Computed values

Within r²SCAN+rVV10, the reaction OH* + BuCCH → C6H9* + H2O (BuCCH = 1-hexyne) on methylated amorphous SiO2 (a model of SiOCH), with 2.8 Si-CH3 and 1.4 OH per nm² (1.45 nm² cell) (remark: one patch of a glass that a learned potential made; the slab may have a lower form) is found to have a d_TS(H–O) of the bond formed in the reaction of 1.38 angstrom, a d_TS(Si–C) of the bond formed in the reaction of 2.09 angstrom, a C–H separation at the saddle point for the bond that breaks of 1.23 angstrom, a Si–O separation at the saddle point for the bond that breaks of 1.79 angstrom and a minimum possible magnitude of the transition state's imaginary frequency of 598 cm-1.